According to r2SCAN+rVV10, the reaction Si(nPr)(OMe)3 → Si(nPr)(OMe)2* + OMe* (Si(nPr)(OMe)3 = trimethoxy(propyl)silane) on bare (100) face of TiN (in-plane cell area 1.16 nm²) (remark: crowded by its periodic images) has a QTAIM charge of the reacting Ti atom at the transition state of 1.90 e, a QTAIM charge of the reacting Si atom at the transition state of 3.15 e and a QTAIM charge of the reacting O atom at the transition state of -1.21 e. At the r2SCAN+rVV10 level, the reaction Si(nPr)(OMe)3 → Si(nPr)(OMe)2* + OMe* (Si(nPr)(OMe)3 = trimethoxy(propyl)silane) on amorphous TiO2 with 4.1 OH per nm² (1.46 nm² cell) (remark: one patch of a glass that a learned potential made) shows a QTAIM charge of the reacting Ti atom at the transition state of 2.37 e and a QTAIM charge of the reacting Si atom at the transition state of 3.22 e.